Calculated properties

| Crystal | Symmetry | Theory | Computed band gap [eV] |
|---|---|---|---|
| CsRb2EuF6 | C2/m | DFT (r2SCAN) | 0.98 |
| Na4AgBr5 | R-3m | hybrid DFT (HSE06) | 4.03 |
| NpH2Br | R-3m | hybrid DFT (HSE06) | 2.67 |
| La6AuAs5 | C2/m | r²SCAN+rVV10 | 0.00 |
| Tl3RuO7 | Pbam | hybrid DFT (HSE06) | 0.21 |
| C8H10N2O3 | Cc | hybrid DFT (HSE06) | 3.60 |
| K3In(IO3)6 | P-1 | hybrid DFT (HSE06) | 4.68 |
| La4P2SeCl | P2/m | r²SCAN+rVV10 | 0.00 |
| RbBe2F5 | C2 | hybrid DFT (HSE06) | 9.60 |
| TlRe2O2F6 | C2/m | DFT (r2SCAN) | 0.00 |
| K(NH3)OH | C2/m | r²SCAN+rVV10 | 4.40 |
| K3Bi2ScSe6 | C2/m | hybrid DFT (HSE06) | 2.28 |
| Cs2RbPuF6 | Fm-3m | r²SCAN+U | 2.15 |
| Cs2Br5Cl12 | C2/m | hybrid DFT (HSE06) | 0.68 |
| RbCaICl2 | P4/mmm | hybrid DFT (HSE06) | 5.59 |
| Fr2TlAlH6 | Fm-3m | DFT (r2SCAN) | 1.46 |